Calculated properties

Si dangling bond (backed by three O) with added O near the interface of SiO2 on the polar faces of 4H-SiC, 4.6 Å into a-SiO2 from interface 1 (a-SiO2 on Si-face (0001) 4H-SiC) by HISS (remark: one site in one model; a lower structure may be missing; the passivant also bonds to other atoms; the same calculation in HSE06 missed its lab check) => transition level above valence band of 4H-SiC (0/-1) 0.97 eV